DFT results

Compound, Symmetry, Case, Functional, Remark, Result
RbO₃, P2₁, -, DFT (LDA), -, electronic density of states near the Fermi level (within about 0.2 eV) 0.784 states/eV per atom
GaW₂Ti, P4/mmm, -, r2SCAN+SOC, -, average volume per atom 15.5 Å³ per atom
Cd₂Mg₂SSe₃, P3m1, "(112̄0) biaxial strain, ε = +1%", DFT (LDA), -, average volume per atom 26.1 Å³ per atom
Au₃Ni, I4/mmm, -, DFT-PBEsol, -, phonon-limited basal-plane resistivity at 300 K 2.812 uOhm cm; ρph(300 K) along c 2.376 uOhm cm; electron-phonon mass enhancement parameter λ 0.097; conduction-electron mean free path at 300 K 35.77 nm
Al₃InN₃As, P3m1, -, DFT (r2SCAN), without LO-TO splitting, highest Γ-point phonon frequency 719 cm⁻¹
NiZr₄Ge, I422, -, hybrid DFT (HSE06), -, electronic density of states near the Fermi level (within about 0.2 eV) 0.849 states/eV per atom
ZnCdMg₂Te₄, P3m1, -, DFT (r2SCAN), -, electron effective mass 0.15 m_0
Mg₂STe, P3m1, -, WC, -, calculated energy gap 1.47 eV
Zr6AuSn, Pm-3, -, DFT-PBEsol, -, B0 121 GPa
PdKCsGe₂, P6̄m2, "(101̄0) biaxial strain, ε = +1%", B3LYP, -, average volume per atom 46.4 Å³ per atom
Cd₅S₂SeTe₂, R3m, -, DFT-PBEsol, without LO-TO splitting, highest Γ-point phonon frequency 282 cm⁻¹
LN-type TiZnO₃, -, "(0001) biaxial strain, ε = -1.5%", DFT (r2SCAN), -, E(ε) − E(0) 5.887 meV per atom; mean in-plane stress σ∥ (positive = tensile) -6.190 GPa
Sn₂SeS, Pm, -, r2SCAN+rVV10, -, highest zone-center phonon frequency of the computed cell 244.1 cm⁻¹; mixing enthalpy with respect to P21/m SnS and P21/m SnSe 5.861 meV per atom
TaNa₇O₆, R3, -, evGW0@r2SCAN, -, calculated Eg^dir 5.156 eV
ZnCu₂GeTe₃S, Cm, -, DFT-PBEsol, -, lowest optical phonon frequency at Γ (imaginary shown as negative) 54.93 cm⁻¹
NiCoW₂, Pmm2, -, SevenNet-l3i5 (machine-learned potential), -, formation energy per atom 0.04 eV per atom
InCuSO, C2/m, -, AM05, -, Debye temperature ΘD from the average sound velocity 229.1 K
MnCr₃Ta₂, R3̄m, -, hybrid DFT (HSE06), -, lowest optical phonon frequency at Γ (imaginary shown as negative) 140.7 cm⁻¹
In₂Pd₃Au, Amm2, lattice parameters set to AuAg₃In₂ values, DFT (r2SCAN), -, "electronic density of states near the Fermi level (within about 0.2 eV) 0.420 states/eV per atom; directionally averaged bare plasma frequency 6.198 eV; product of resistivity and electron mean free path, averaged over directions 10.76 10⁻¹⁶ Ω m²"
AuAgNi₂, P2/m, -, EAM (force field), -, lowest optical phonon frequency at Γ (imaginary shown as negative) 45.87 cm⁻¹
double perovskite NbScBa₂O₆, -, P = 16 GPa, DFT-PBEsol, -, calculated energy gap 2.89 eV
ZnLuPO, R3̄m, uniaxial strain ε = -1.6% along [11̄00], DFT-PBEsol, -, average volume per atom 15.3 Å³ per atom
Nb₄N₂PAs, P6̄m2, -, DFT (r2SCAN), -, formation energy per atom -0.93 eV per atom
Sn5S2Te3, Cm, -2% biaxial strain in the (001) plane, HSE12s, -, calculated energy gap 0.00 eV
GaCuSr, P4/nmm, -, HISS, -, average volume per atom 24.2 Å³ per atom
SnPd₂Au, I4̄m2, -, PET-OMat-S (machine-learned potential), -, lowest optical phonon frequency at Γ (imaginary shown as negative) 70.23 cm⁻¹
Ag₄SSe, P4mm, -, HSEsol, -, calculated Eg^dir 2.605 eV
In₂ZnMg₂Se₆, P1, -, LDA+U, -, electron effective mass 0.13 m_0
HgZn3Se2Te2, P3m1, -, SevenNet-0+D3(BJ) (machine-learned potential), -, formation energy per atom -0.41 eV per atom
AuAgIn, F-43m, -, BEEF-vdW, -, electronic density of states near the Fermi level (within about 0.2 eV) 0.430 states/eV per atom; mean Fermi speed 10.01 10⁵ m/s
In₂Mg₂O₅, R3m, -, sX-LDA, -, calculated Eg^dir 2.912 eV
Ca₂BaAs₂, P3̄m1, -, DFT (r2SCAN), -, formation energy per atom -1.42 eV per atom